{"compound": "WVN₂", "space_group": "Pmm2, #25", "system": "-1.6% [001] uniaxial strain", "method": "GGA-PBE", "electronic density of states near the Fermi level (within about 0.2 eV) [states/eV per atom]": 0.482, "mean Fermi velocity ⟨vF⟩ [10⁵ m/s]": 3.895, "ΔE vs. the undeformed cell [meV/atom]": 4.624, "axial stress under uniaxial loading (tensile positive) [GPa]": -9.534}